compound, symmetry, case, method, remark, result
BaFMnP, P4/nmm, "neutral antisite Mn on the P sublattice, 32 atoms per supercell", PBEsol, "doubtful: the average over energy may be far from the value at the Fermi level itself, and can even change the other way", spin polarization near the Fermi level -32.87 %
Fe₃TaV₂, P4/mmm, "neutral Ta-site vacancy, 24 atoms per supercell", AM05, -, spin polarization near the Fermi level 12.71 %; cell spin magnetic moment 3.864 Bohr magnetons; max. atomic spin moment ms 0.497 Bohr magnetons
MgNiPt₂, I4/mmm, "(100) face, 7.8 Å thick film", r2SCAN, doubtful, spin polarization near the Fermi level -43.68 %
L21 Co₂FeSi, -, "Rh incorporated on the Si sublattice, 1 out of 8", HSE06, -, spin polarization near the Fermi level 60.76 %; max. atomic spin moment ms 3.316 Bohr magnetons